Computed values

| Crystal | Symmetry | Case | Functional | Result |
|---|---|---|---|---|
| Pb2SnSiAs4 | I-4 | on the lattice of Pb2SnSiP4 | HSE06 | calculated direct band gap 0.773 eV |
| Zn3Pb5Se4Te4 | Cm | on the lattice of Zn3Hg5Se4Te4 | HSE06 | lowest photon energy hν with α ≥ 10 μm⁻¹ 1.467 eV; optical reflectivity at a wavelength of 589 nm 39.04 %; 589 nm refractive index 4.038; extinction coefficient k at 589 nm 1.055; 193 nm refractive index 1.360; extinction coefficient k at 193 nm 2.051 |
| monoclinic ordered Zr0.5Ti0.5O2 | P2/c | (010)-plane biaxial strain: -2% | SevenNet-l3i5 (machine-learned potential) | volume per atom 11 Å3/atom |
| V2Pd2GeSi | Pmc21 | - | PBEsol | polycrystalline longitudinal sound velocity 5.909 km s⁻¹; polycrystalline transverse sound velocity 3.033 km s⁻¹; Debye temperature from elastic constants 419.4 K |